DFT (PBEsol) gives Cs2RbWO3F3 [R3] a mean distance to the closest neighbouring atom of 2.229 angstrom, an average distance d_avg from Rb to the 6 nearest atoms of 2.721 angstrom and an average distance d_avg from Cs to the 6 nearest atoms of 3.171 angstrom.

r²SCAN+D3(BJ) predicts that HfSn2Se6 [R-3] (+3.6% uniaxial strain along [11-20], other dimensions held) has a mean distance to the closest neighbouring atom of 2.705 angstrom, a smallest first-neighbour distance of hafnium of 2.702 angstrom and a distance from Hf to its farthest first-shell neighbor of 2.743 angstrom.

DFT (r2SCAN) predicts that ScCu3 [Fm-3m] (with the lattice vectors of ScZn3) has a mean distance to the closest neighbouring atom of 2.729 angstrom and an average distance from the Cu site to its 8 nearest neighbors of 2.729 angstrom.

DFT (PBEsol) predicts that CsBa2O6I [R3] (remark: doubtful) has a mean distance to the closest neighbouring atom of 2.141 angstrom, a unit cell dimension a of 6.173 angstrom and a c of 18.12 angstrom.

hybrid DFT (HSE06) predicts that Pb4ZnS5 [I4] (on the lattice of Pb4CdS5) has a mean distance to the closest neighbouring atom of 2.631 angstrom and an average distance from the Zn site to its 5 nearest neighbors of 2.558 angstrom.

hybrid DFT (HSE06) gives Li2NaInCl6 [R3] (-2.4% biaxial strain parallel to (10-10), zero out-of-plane strain) a mean distance to the closest neighbouring atom of 2.493 angstrom, a smallest first-neighbour distance of sodium of 2.663 angstrom and a distance from Na to its farthest first-shell neighbor of 2.862 angstrom.

DFT (r2SCAN) predicts that D019 Fe3Sn [P63/mmc] (+1% strain along the [1-100] axis, no transverse cell relaxation) has a mean distance to the closest neighbouring atom of 2.546 angstrom, a smallest first-neighbour distance of tin of 2.746 angstrom and a distance from Sn to its farthest first-shell neighbor of 2.792 angstrom.

hybrid DFT (HSE06) gives 15R-SiC [R3m] (+1.6% biaxial strain parallel to (11-20), zero out-of-plane strain) a mean distance to the closest neighbouring atom of 1.896 angstrom, a smallest first-neighbour distance of silicon of 1.895 angstrom and a distance from Si to its farthest first-shell neighbor of 1.918 angstrom.

DFT (r2SCAN) gives LaScPS [R3m] (with the lattice vectors of LaYPS) a mean distance to the closest neighbouring atom of 2.824 angstrom and an average distance from the Sc site to its 6 nearest neighbors of 2.789 angstrom.

DFT (r2SCAN) gives tetragonal YOF [P4/nmm] (+1.5% [110]/[001] shear strain) a mean distance to the closest neighbouring atom of 2.310 angstrom, a smallest first-neighbour distance of oxygen of 2.234 angstrom and a distance from O to its farthest first-shell neighbor of 2.238 angstrom.

DFT (r2SCAN) predicts that CuGeSbTe [R3m] (+1.2% [0001]/[11-20] shear strain) has a mean distance to the closest neighbouring atom of 2.560 angstrom, a smallest first-neighbour distance of copper of 2.535 angstrom and a distance from Cu to its farthest first-shell neighbor of 2.553 angstrom.

r²SCAN+D3(BJ) predicts that Zn2TeCl2 [C2/m] (remark: doubtful: the cells may differ in a second way, such as a distortion that only some of them made, so their differences needn't come from the stated change) has a mean distance to the closest neighbouring atom of 2.428 angstrom.

DFT (r2SCAN) gives PtPdCu6 [P4/mmm] (with the lattice vectors of PtNiCu6) a mean distance to the closest neighbouring atom of 2.549 angstrom and an average distance from the Pd site to its 12 nearest neighbors of 2.555 angstrom.

DFT (r2SCAN) predicts that CuO [P42/mmc] (+4.5% biaxial strain parallel to (100), zero out-of-plane strain) has a mean distance to the closest neighbouring atom of 1.984 angstrom, a smallest first-neighbour distance of oxygen of 1.973 angstrom and a distance from O to its farthest first-shell neighbor of 2.018 angstrom.

HSE06+D3 gives Mg2BrI3 [Pm] (+3% uniaxial strain along [010], other dimensions held) a mean distance to the closest neighbouring atom of 2.802 angstrom, a smallest first-neighbour distance of magnesium of 2.688 angstrom and a distance from Mg to its farthest first-shell neighbor of 2.943 angstrom.

DFT (r2SCAN) gives BaSrSn [P4/nmm] (with the lattice vectors of BaCaSn) a mean distance to the closest neighbouring atom of 3.329 angstrom and an average distance from the Sr site to its 4 nearest neighbors of 3.314 angstrom.

DFT (r2SCAN) gives ScAgCd2 [Fm-3m] (with the lattice vectors of ScAgZn2) a mean distance to the closest neighbouring atom of 2.771 angstrom and an average distance from the Cd site to its 8 nearest neighbors of 2.771 angstrom.

DFT (r2SCAN) gives WTaAl2 [Cmmm] (on the lattice of TiTaAl2) a mean distance to the closest neighbouring atom of 2.812 angstrom and an average distance from the W site to its 12 nearest neighbors of 2.845 angstrom.

DFT (r2SCAN) gives Nb3Mo2Ru [P4/mmm] (with the lattice vectors of V3Mo2Ru) a mean distance to the closest neighbouring atom of 2.620 angstrom and an average distance from the Nb site to its 8 nearest neighbors of 2.629 angstrom.

DFT (r2SCAN) predicts that Nb2Pt [I4/mcm] (+1.6% biaxial strain parallel to (001), zero out-of-plane strain) has a mean distance to the closest neighbouring atom of 2.723 angstrom, a smallest first-neighbour distance of niobium of 2.783 angstrom and a distance from Nb to its farthest first-shell neighbor of 2.821 angstrom.

hybrid DFT (HSE06) predicts that BeHgCdTe3 [Imm2] (with the lattice vectors of BeHgZnTe3) has a mean distance to the closest neighbouring atom of 2.604 angstrom and an average distance from the Cd site to its 4 nearest neighbors of 2.750 angstrom.

r²SCAN+rVV10 predicts that SnSeTe [P63mc] (with the lattice vectors of TiSeTe) has a mean distance to the closest neighbouring atom of 2.737 angstrom and an average distance from the Sn site to its 6 nearest neighbors of 2.771 angstrom.

DFT (PBEsol) predicts that ordered Sc0.5Al0.5N [R3m] (+3% strain along the [0001] axis, no transverse cell relaxation) has a mean distance to the closest neighbouring atom of 1.973 angstrom, a smallest first-neighbour distance of nitrogen of 1.932 angstrom and a distance from N to its farthest first-shell neighbor of 2.177 angstrom.

hybrid DFT (HSE06) gives Cd4SeTe3 [Pm] (-1.5% biaxial strain in the (001) plane, other dimensions held) a mean distance to the closest neighbouring atom of 2.726 angstrom, a smallest first-neighbour distance of tellurium of 2.788 angstrom and a distance from Te to its farthest first-shell neighbor of 2.838 angstrom.

DFT (r2SCAN) gives SnPb2CGe2 [I-4m2] (+3.6% shear strain between [001] and [110]) a mean distance to the closest neighbouring atom of 2.512 angstrom, a smallest first-neighbour distance of carbon of 2.412 angstrom and a distance from C to its farthest first-shell neighbor of 2.431 angstrom.

DFT (r2SCAN) predicts that Mo2AlSb3 [P-4m2] (with the lattice vectors of Nb2AlSb3) has a mean distance to the closest neighbouring atom of 2.819 angstrom and an average distance from the Mo site to its 9 nearest neighbors of 2.901 angstrom.

DFT (r2SCAN) predicts that RbSr2TaO5 [Immm] (with the lattice vectors of RbBa2TaO5) has a mean distance to the closest neighbouring atom of 2.297 angstrom and an average distance from the Sr site to its 7 nearest neighbors of 2.681 angstrom.

DFT (r2SCAN) predicts that wurtzite CdSe [P63mc] (-1.5% biaxial strain in the (11-20) plane, other dimensions held) has a mean distance to the closest neighbouring atom of 2.630 angstrom, a smallest first-neighbour distance of selenium of 2.630 angstrom and a distance from Se to its farthest first-shell neighbor of 2.635 angstrom.

DFT (r2SCAN) predicts that K2Sr2AsP [P-4m2] (with the lattice vectors of K2Ba2AsP) has a mean distance to the closest neighbouring atom of 3.330 angstrom and an average distance from the Sr site to its 10 nearest neighbors of 3.654 angstrom.

DFT (r2SCAN) predicts that SrCaPt2Mg [Imm2] (with the lattice vectors of SrCaPt2Ga) has a mean distance to the closest neighbouring atom of 2.808 angstrom and an average distance from the Mg site to its 4 nearest neighbors of 2.606 angstrom.

HSE06+D3 gives orthorhombic Sb2Se3 [Pnma] (-3% biaxial strain parallel to (100), zero out-of-plane strain) a mean distance to the closest neighbouring atom of 2.631 angstrom, a smallest first-neighbour distance of selenium of 2.594 angstrom and a distance from Se to its farthest first-shell neighbor of 2.745 angstrom.

DFT (r2SCAN) gives PdCuSbO [P4/nmm] (on the lattice of PdCuAsO) a mean distance to the closest neighbouring atom of 2.289 angstrom and an average distance from the Sb site to its 5 nearest neighbors of 2.629 angstrom.